Crystal, Functional, Remark, Barrier to pass through the sheet from where it lands [eV]
"one Bi atom on a free-standing 1H-WSe2 monolayer with an Se tetravacancy, two adjacent sites vacant in both the top and bottom faces", r2SCAN+rVV10, not checked against measurements; leaving the opening costs more, 2.25